A neutral Br vacancy defect (VBr) (3-fold site) in SrClBr (space group Pm) (24 atoms per supercell) was studied in DFT (PBEsol), where its computed widest gap near the Fermi level equals 3.642 eV and its computed gap between filled and empty levels equals 0.400 eV.

Within SCAN+rVV10, the (101) face of MnAu4Ag (space group P4/mmm) (9.4 Å thin film) (remark: not the ground state) is found to have a net magnetic moment of 0.75 μB/atom.

Within HSE06 hybrid DFT, a substitutional In impurity at the Ge site (InGe) in BaNi3Ge2 (space group P63/mmc) (1-in-12 replacement) is found to have a density of states within about 0.4 eV of the Fermi level of 0.452 states/eV per atom.

A substitutional Al impurity at the Si site (AlSi) (6-fold site) in ZrNi6Si4 (space group P-6m2) (1-in-12 replacement) was studied in DFT-LDA (remark: doubtful: it includes the strain energy of another functional's geometry), where its substitution energy equals 0.34 eV.